1. N2O on Si(100)-(2×1) bearing an OH–H pair on every dimer in the same-side (non-alternating) arrangement along the row, coverage 0.85 per nm², intact: r2SCAN+rVV10 (remark: at best metastable, as a reacted form is lower in r2SCAN+rVV10) minimum H-bond length, surface O-H···N (H···acceptor distance) 2.04 angstrom, largest change in N–O bond distance upon adsorption -0.006 angstrom, largest N-N bond length change, adsorbed minus free molecule -0.001 angstrom